revPBE+D3(BJ) gives Si3Ge3N8 (space group Pm, No. 6) a volume per atom of 11.3 Å³/atom.
DFT-PBEsol gives a sheet of BiSbSe3 an ionization potential of 5.63 eV.
DFT-PBE gives a neutral C vacancy in Hf2Ti2CN3 (space group R-3m) (32-atom cell) a D(E) averaged from about 0.4 eV below to about 0.4 eV above EF of 0.366 states/eV per atom.
rSCAN predicts that the (11-20) surface of Ge2SiC (space group R3m, No. 160) (3.5 Å film) has an ionization potential of 5.06 eV.
DFT-PBE predicts that the (0001) surface of Ni2O3 (dinickel trioxide) (space group R-3c, No. 167) (4.4 Å film) has a net magnetization of 0.40 Bohr magnetons per atom.
GFN1-xTB (tight binding) gives a nanosheet of tantalum niobium tungsten sulfide TaNbW2S8 a D(E) averaged from about 0.4 eV below to about 0.4 eV above EF of 0.520 states/eV per atom.
DFT-PBE predicts that substitutional Mg on the Ga site (Mg_Ga) (3-fold site) in GaAlNAs (space group P3m1, No. 156) (25% Mg) has a cell parameter a of 3.574 Å, a c-axis length of 12.40 Å, an avg. dopant–NN distance (3 neighbors) of 2.102 Å and an atomic volume change ΔΩ/Ω0 of 1.498 %.
DFT-PBEsol predicts that the (11-20) surface of Mg2AsI (space group R3m, No. 160) (6.6 Å film) has an E_vac − E_CBM of 3.56 eV.
DFT (r2SCAN) gives the sodium manganese chloride Na2MnCl4 (space group Pbam, No. 55) a highest spin magnetic moment among all atomic sites of 4.404 Bohr magnetons.
hybrid DFT (HSE06) predicts that As substituting for Te in a sheet of MoTe2 (7.14% As) has a computed largest Eg near the Fermi energy of 1.055 eV, a computed E_gap (HOMO-LUMO) of 0.000 eV and a highest spin magnetic moment among all atomic sites of 0.143 Bohr magnetons.
DFT (r2SCAN) gives the (110) surface of chalcopyrite copper aluminium disulphide (space group I-42d, No. 122) (5.6 Å film) an average nearest-neighbor distance of 2.214 Å, an extent of the slab's atomic coordinates along the surface normal of 4.354 Å and a min. internuclear distance of 2.162 Å.
DFT-PBE gives neutral antisite Ge on the Sb sublattice (Ge_Sb) (next to 6 Te) in a sheet of GeSb2Se2Te2 (28-atom cell, from the pure elements) an E_f of -0.05 eV.
DFT (r2SCAN) gives substitutional Si on the Sb site (Si_Sb) in niobium bismuth antimonide Nb6BiSb (space group Pm-3, No. 200) (1 in 4) a cell parameter a of 5.296 Å, an avg. dopant–NN distance (12 neighbors) of 2.885 Å and an atomic volume change ΔΩ/Ω0 of -1.093 %.
r2SCAN+rVV10 predicts that the (0001) surface of hexagonal Gd2O3 (space group P-3m1) (11.7 Å film) has a highest spin magnetic moment among all atomic sites of 6.753 Bohr magnetons.
DFT-PBE gives substitutional B on the C site (B_C) (next to 6 Nb) in tantalum niobium carbide Ta3Nb2C5 (space group R-3m, No. 166) (6.67% B) a D(E) averaged from about 0.4 eV below to about 0.4 eV above EF of 0.328 states/eV per atom.
HSE06@PBE gives a nanosheet of Sn2Pt2S3Se5 (space group Pm, No. 6) (1 layer) a computed band gap of 2.05 eV.